Simulation summary

Sc2AlGe2 in Immm was studied in r²SCAN, where its Vzz(Sc) equals -1.25 ×10²¹ V/m², its (Vxx − Vyy)/Vzz at the Sc site equals 0.07, its size of the Sc NMR quadrupolar coupling CQ equals 6.66 MHz, its highest nuclear quadrupole resonance frequency of scandium equals 1.43 MHz, its Vzz(Al) equals -1.83 ×10²¹ V/m² and its (Vxx − Vyy)/Vzz at the Al site equals 0.86.

Within r²SCAN, Fe6CoRh in P4/mmm is found to have a Vzz(Co) of 0.00 ×10²¹ V/m², a Vzz(Rh) of 0.16 ×10²¹ V/m² and a (Vxx − Vyy)/Vzz at the Rh site of 0.00.